crystal & space group & theory & result \\
\hline
VTcB₂ & Imma, #74 & r²SCAN & density ρ 7.57 g/cm³; E_compound − E_competing phases 16 meV atom⁻¹; cohesive energy 6.50 eV per atom; DOS at E_F 0.45 per eV per atom \\
Y6CoTe2 & P-62m & GGA-PBE & density ρ 5.88 g/cm³; E_compound − E_competing phases 3 meV atom⁻¹; cohesive energy 4.57 eV per atom; DOS at E_F 1.35 per eV per atom \\
MgMn3NCl5 & P-1 & r²SCAN+U+rVV10 & density ρ 3.29 g/cm³ \\
LiTi₂Cl₆ & P3̄1m, #162 & rev-vdW-DF2 & density ρ 2.81 g/cm³; E_compound − E_competing phases 14 meV atom⁻¹ \\